{"compound": "ordered As2Te0.5Se2.5", "system": "2D sheet", "method": "DFT (PBEsol)", "remark": "doubtful", "conduction band minimum below the vacuum level [eV]": 3.76}
{"compound": "Al2SeS", "space_group": "P63mc", "system": "sheet, 1 layer", "method": "optB88-vdW", "remark": "doubtful", "conduction band minimum below the vacuum level [eV]": 4.24}
{"compound": "cesium rhodium copper carbide (Cs4RhCuC4)", "space_group": "P-3m1", "system": "(11-20) surface plane, 11.2 Å thick film", "method": "DFT (PBEsol)", "conduction band minimum below the vacuum level [eV]": 1.19}
{"compound": "beta-Si3N4", "space_group": "P6_3/m", "system": "(0001) surface plane, 7.3 Å thick film", "expt.": "Si3N4 (amorphous): electron affinity 2 eV", "method": "PBE0@PBE", "conduction band minimum below the vacuum level [eV]": 3.05}
{"compound": "2H-WTe2", "space_group": "P63/mmc", "system": "sheet, 1 layer", "method": "DFT (PBE)", "conduction band minimum below the vacuum level [eV]": 3.56}
{"compound": "magnesium zinc oxide (MgZn2O3)", "space_group": "P3m1", "system": "(11-20) surface plane, 4.9 Å thick film", "method": "DFT (PBE)", "conduction band minimum below the vacuum level [eV]": 3.73}
{"compound": "Sc2Sb2S3Te3", "space_group": "Cm", "system": "sheet, 2 layers", "method": "PBE+D3(BJ)", "remark": "doubtful", "conduction band minimum below the vacuum level [eV]": 4.19}
{"compound": "aluminum indium nitride (Al5InN6)", "space_group": "P31m", "system": "(10-10) surface plane, 4.8 Å thick film", "method": "DFT-LDA", "conduction band minimum below the vacuum level [eV]": 4.17}
{"compound": "Sc3AlN4", "space_group": "R-3m", "system": "(11-20) surface, 6.2 Å film", "method": "rev-vdW-DF2", "conduction band minimum below the vacuum level [eV]": 2.79}
{"compound": "rutile GeO2", "space_group": "P4_2/mnm", "system": "(001) surface plane, 7.2 Å thick film", "method": "HSE06@PBE", "conduction band minimum below the vacuum level [eV]": 6.19}
{"compound": "BiInSb2Te6", "space_group": "Cm", "system": "sheet, 1 layer", "method": "PBE+D3(BJ)", "remark": "doubtful", "conduction band minimum below the vacuum level [eV]": 4.59}
{"compound": "CaGaAl2As", "space_group": "P3m1", "system": "(11-20) surface, 8.5 Å film", "method": "DFT-LDA", "conduction band minimum below the vacuum level [eV]": 3.82}